{"compound": "Br4FeRa", "space_group": "No. 98", "method": "r²SCAN+U+rVV10", "magnetization M [Bohr magnetons per atom]": 0.00}
{"compound": "Mn2Zn11", "space_group": "I-43m", "method": "DFT-r2SCAN", "magnetization M [Bohr magnetons per atom]": 0.00}
{"compound": "BrCaMnO2", "space_group": "No. 12", "method": "r²SCAN+U", "magnetization M [Bohr magnetons per atom]": 0.00}
{"compound": "CoCu3F12Fr2", "space_group": "No. 12", "method": "r²SCAN+U", "magnetization M [Bohr magnetons per atom]": 0.11}
{"compound": "Br2CoO3TeZn", "space_group": "No. 56", "method": "r²SCAN+U+rVV10", "magnetization M [Bohr magnetons per atom]": 0.00}
{"compound": "Cu3Mn", "space_group": "No. 59", "method": "DFT-r2SCAN", "magnetization M [Bohr magnetons per atom]": 1.01}
{"compound": "Rb2Li2CoO4", "space_group": "P-1", "method": "r²SCAN+U", "magnetization M [Bohr magnetons per atom]": 0.00}
{"compound": "Ag2Sr8Zn", "space_group": "No. 8", "method": "DFT-r2SCAN", "magnetization M [Bohr magnetons per atom]": 0.03}
{"compound": "K3Np2PuSe6", "space_group": "C2/m", "method": "r²SCAN+rVV10", "magnetization M [Bohr magnetons per atom]": 1.08}
{"compound": "F6MoTlZn", "space_group": "No. 74", "method": "r²SCAN+U", "magnetization M [Bohr magnetons per atom]": 0.00}
{"compound": "AsN2Np2", "space_group": "No. 164", "method": "DFT-r2SCAN", "magnetization M [Bohr magnetons per atom]": 1.00}
{"compound": "La6NiSb2", "space_group": "No. 189", "method": "r²SCAN+rVV10", "magnetization M [Bohr magnetons per atom]": 0.11}
{"compound": "gamma-F6Na2U", "method": "r²SCAN+U", "magnetization M [Bohr magnetons per atom]": 0.00}
{"compound": "τ-B6Co21Zr2", "method": "DFT-r2SCAN", "magnetization M [Bohr magnetons per atom]": 0.95}
{"compound": "nickel(II) metavanadate", "space_group": "No. 162", "method": "r²SCAN+U", "magnetization M [Bohr magnetons per atom]": 0.00}
{"compound": "Bi3Cr2FeO12", "space_group": "No. 15", "method": "r²SCAN+U", "magnetization M [Bohr magnetons per atom]": 0.00}
{"compound": "LiMnNpO6", "space_group": "No. 102", "method": "DFT-r2SCAN", "magnetization M [Bohr magnetons per atom]": 0.00}
{"compound": "Al2Au4MgMn", "space_group": "No. 166", "method": "DFT-r2SCAN", "magnetization M [Bohr magnetons per atom]": 0.00}
{"compound": "MgMnSb", "space_group": "No. 62", "method": "DFT-r2SCAN", "magnetization M [Bohr magnetons per atom]": 0.00}
{"compound": "C4FeYb2", "space_group": "No. 72", "method": "DFT-r2SCAN", "magnetization M [Bohr magnetons per atom]": 0.00}
{"compound": "Rb2Cu3PuF12", "space_group": "P-1", "method": "r²SCAN+U", "magnetization M [Bohr magnetons per atom]": 0.17}
{"compound": "Ga2IrNiRh4", "space_group": "No. 123", "method": "DFT-r2SCAN", "magnetization M [Bohr magnetons per atom]": 0.00}
{"compound": "LaMoO8P2", "space_group": "No. 164", "method": "r²SCAN+U", "magnetization M [Bohr magnetons per atom]": 0.00}
{"compound": "MgSc8", "space_group": "No. 69", "method": "DFT-r2SCAN", "magnetization M [Bohr magnetons per atom]": 0.05}